According to r2SCAN, Ti3Cr2N4 (C2/m) (at 4 GPa) has a lattice constant a of 9.844 Å, a lattice constant b of 2.893 Å, a lattice constant c of 7.396 Å, a density of 5.836 g/cm³, a mean distance to the nearest neighbour of 1.969 Å and a mean distance from the Cr site to its 4 nearest neighbours of 1.954 Å.
According to LDA, MnSe2 (P-3m1) (spins up-up-down) has a magnetic moment of 0.30 μB per atom. In the lab, MnSe2 (P-3m1) shows a saturation moment per atom of 1.3 μB (monolayer, film, approximate, MBE-grown on GaSe-seeded GaAs).